F-terminated Si(111) with one F per top-layer Si atom, etch step (*Si)SiF3 → *SiF + SiF2(g) (SiF2 leaving; once the site has reacted with 2 F2), A = 1.15 nm² per surface cell by rev-vdW-DF2//r2SCAN+rVV10 (remark: r2SCAN+rVV10 missed its lab check on barriers; an adsorbed atom starts beneath the surface; the saddle may be that of another motion) -> reaction barrier 1.69 eV, reverse barrier height referenced to the adsorbed products 0.50 eV, overall barrier height with desorption, max(E_j − E_i) for state j after state i 1.69 eV
Si(110) with H termination away from the reaction site, reaction Br* + H* → HBr(g) (recombinative desorption) at two bonded surface atoms (Ge-Br and Ge-H), lateral cell area of 1.25 nm² by r2SCAN+rVV10 (remark: this method missed its lab check on barriers) -> energy barrier 2.05 eV, E_b,rev referenced to the adsorbed products 0.03 eV, overall kinetic barrier for reaction and desorption (largest cumulative climb between any state and a later one) 2.37 eV